1. Zr8OsRu (P-1), -0.8% uniaxial strain along [001]: PET-OMat-S (machine-learned potential) volume per atom 20.8 Å³/atom